First-principles data

La₃ThRu₆Os₂(022̄1) surface in R3̄m, #166
functional: RPBE
remark: on (02−21), next to Ru
DFT-RPBE CH₄ dissociation barrier starting from the gas-phase molecule: 0.42 eV
RPBE transition-state energy for CH₄ dissociation: 0.42 eV

Hf₂Nb₃Al₂Si₂(101) surface in Pnma, #62
functional: RPBE
remark: on (101), C next to Hf, H to Hf and Nb
DFT-RPBE CH₄ dissociation barrier starting from the gas-phase molecule: 0.66 eV
RPBE transition-state energy for CH₄ dissociation: 0.66 eV